Calculated properties

Formula  Symmetry  Case  Method  Remark  Result  measured
CsCl-type PdSc  -  -  r2SCAN with spin–orbit coupling  not checked against measurements  ρ₀ × λ, isotropic constant electron mean free path 7.93 ×10⁻¹⁶ Ω m²  -
Pt2Si(211) slab  I4/mmm  outer planes as cut: Si/Pt/Pt/Si at depths of 0.0/0.4/1.3/1.7 Å, axes: 4.0 × 4.0 × 6.0 Å  optB88-vdW//rev-vdW-DF2  not checked against measurements  workfunction 4.82 eV  Pt2Si (I4/mmm): work function 5.6 eV
C  Fd-3m  vacancy of C, net spin 0 μB at charge +2 and 1 μB at charge +1  HISS + one-dimensional multiphonon theory with HSE06 coupling  such values missed their lab check badly, and real capture can be far faster  σ_p (direct multiphonon, 300 K, q = +1) 2.4e-19 cm²  -
gas-phase dissociative electron attachment e⁻ + MoCl4(NEtMe) → MoCl3(NEtMe)⁻ + Cl  -  -  r2SCAN-D4//ωB97X-D3(BJ)  not checked against measurements  reaction threshold energy from thermochemistry at 0 K 0.63 eV  -